Calculated properties

NiSi2, A step (close-packed, with a square microfacet) on the (111) surface, fluorite structure, unreconstructed, terrace ending in a whole Si-Ni-Si layer, one layer high, from the vicinal (113) surface with terraces 5.5 Å wide, second lowest-energy edge termination in PBEsol at midway chemical potentials, whose least coordinated atom is Si with 5 neighbours, with 1 more Si atom per period than the crystal and its terraces would have / DFT (PBEsol) (remark: such dipoles came out smaller than the few measured ones) / step dipole moment per period (positive if it lowers the work function): -0.113 D
graphite (0001), one impact of a neutral 14 eV Ar atom, projectile launched 45° from the normal, aimed to miss one top-layer carbon atom by 1.90 Å and another by 0.92 Å, 0 K substrate / r2SCAN molecular dynamics (remark: one trajectory, not a mean) / greatest depth of the Ar (below the host's highest atom, negative above it): -1.63 Å / closest approach of the projectile to any C atom: 2.00 Å / greatest recoil energy of any of the slab's C atoms: 1.31 eV
gas-phase reaction YCp2(NHtBu) → YCp2 + NHtBu / ωB97M(2)//PBE0-D3(BJ) (remark: not checked against measurements) / bond dissociation enthalpy at 298 K: 386.5 kJ/mol
dissociative ionization of gas-phase BiF2 by electron impact to give BiF⁺ + F + 2e⁻ / PBE0-D3(BJ)//ωB97X-D3(BJ) (remark: not checked against measurements) / thermochemical threshold energy at 0 K: 12.14 eV